According to r2SCAN, CuIr$_3$O$_8$ (Cmmm) has a magnetic moment per atom of 0.0 μ_B/atom.
At the HSEsol level, RbLiMg$_7$Te$_6$Se$_2$ (P3m1) shows a magnetic moment per atom of 0.0 μ_B/atom.
According to r2SCAN+rVV10, In4Te2Se (Pnnm) has a magnetic moment per atom of 0.0 μ_B/atom.
At the r2SCAN level, ZnInON (Pca2$_1$) shows a magnetic moment per atom of 0.0 μ_B/atom.
According to r2SCAN, TiN$_2$ (P-6m2) has a magnetic moment per atom of 0.0 μ_B/atom.
According to r2SCAN, Ta$_8$O (I4/mmm) has a magnetic moment per atom of 0.0 μ_B/atom.
According to r2SCAN, MnSe (P63mc) has a magnetic moment per atom of 0.0 μ_B/atom.
According to rev-vdW-DF2, Rh$_3$InBi$_2$ (P-6) has a magnetic moment per atom of 0.0 μ_B/atom.
According to r2SCAN+rVV10, Dy2Se5 (Cmcm) (remark: 4f moments left out) has a magnetic moment per atom of 0.0 μ_B/atom.
According to r2SCAN+rVV10, rhombohedral Sb$_2$Te$_3$ has a magnetic moment per atom of 0.0 μ_B/atom.
At the r2SCAN level, ReBe3 (Pm-3m) shows a magnetic moment per atom of 0.0 μ_B/atom.
According to r2SCAN+rVV10, MgSb$_2$ (Pna2$_1$) has a magnetic moment per atom of 0.0 μ_B/atom.
According to r2SCAN+rVV10, Rb$_7$Na$_3$Er$_4$(IO$_3$)F$_{21}$ (R3) (remark: 4f moments left out) has a magnetic moment per atom of 0.0 μ_B/atom.
At the HSE06 level, Zn$_5$Se$_3$Cl$_4$ (C2/m) shows a magnetic moment per atom of 0.0 μ_B/atom.
At the r2SCAN level, Ca$_6$Ti$_3$Ta$_5$N$_{14}$ (P-3m1) shows a magnetic moment per atom of 0.0 μ_B/atom.
At the HSE06+D3 level, Cd$_2$AsI (Pbam) shows a magnetic moment per atom of 0.0 μ_B/atom.